DFT results

| compound | system | functional | remark | O 1s binding energy shift without final-state effects, relative to the O average in the defect-free film [eV] | initial-state ΔBE(O 1s) vs. the same atom without the defect [eV] |
|---|---|---|---|---|---|
| amorphous InGaZnO4 (cooled at 270 K/ps) | O atom (bonded to 1 In, 2 Ga and 1 Zn; 2.71 Å from the defect) at an O vacancy holding one H (charge +1; as H on metal; the missing O was bonded to 2 In, 1 Ga and 1 Zn; nearest metals In at 2.0 Å, Zn at 2.2 Å, In at 2.8 Å, Ga at 3.3 Å and Ga at 3.5 Å) | DFT (r2SCAN) | not checked against measurements; a learned potential made the glass; includes a lasting rearrangement of the glass; without the cell's charged background, about 0.2 eV higher per unit of positive charge; with the core hole its sign may differ | 0.77 | 0.17 |